Computed values

DFT-r2SCAN run on tetragonal Co₂BaN₂ [I4/mcm] finished: formation energy per atom = -0.37 eV/atom